| Crystal | Space group | Theory | C_abs/V of a small sphere in water (400–700 nm) [μm²/μm³] | C_abs/V of a small sphere in water (700–1350 nm) [μm²/μm³] |
|---|---|---|---|---|
| tetragonal CoRuP | P4/nmm | r²SCAN | 11 | 2.5 |